First-principles data

## a-SiO2 terminated by OH at an areal density of 4.1 nm⁻², band of the Si-O stretch of OH bonded to Si (mixed with the motion of the slab's own bonds; 3 modes per cell), 1.5 nm² cell
HSE06-D3(BJ) results
remark: one small patch, and a learned potential made the glass
mean length of the stretching bonds: 1.623 Å

## otherwise H-covered Si(110), band of the Ge-Si stretch of SiH2 bonded to Cl and Ge (mixed with the motion of the slab's own bonds; one mode per cell) at the reacting site before the step SiH2Cl* → SiH* + HCl(g) (at two bonded surface atoms (Ge-SiH2Cl and Ge-H)), 1.3 nm² cell
r2SCAN+rVV10 results
mean length of the stretching bonds: 2.390 Å
Cartesian force constant between the bond's two atoms (along the bond): 8.1 eV/Å²

## otherwise H-terminated Ge(110), band of the Ge-H stretch of GeH bonded to three Ge (one mode per cell) at the reacting site after the step GeH3* → GeH* + H2(g) (at two bonded surface atoms (Ge-GeH3 and Ge-H)), 1.4 nm² cell
PBEsol results
remark: the product may have lower forms
mean length of the stretching bonds: 1.548 Å

## bare β-Si3N4(0001), band of the N-C stretch of CH2 bonded to C and N (mixed with the rock of CH3 bonded to C; the 3rd highest in wavenumber of 3 such; one mode per cell) at the reacting site after the step Hf(NEtMe)4 → Hf(NEtMe)3* + NEtMe*, 1.5 nm² cell
r2SCAN+rVV10 results
remark: the product may have lower forms
mean length of the stretching bonds: 1.510 Å
Cartesian force constant between the bond's two atoms (along the bond): 13.2 eV/Å²
share of the named motion in the band: 29 %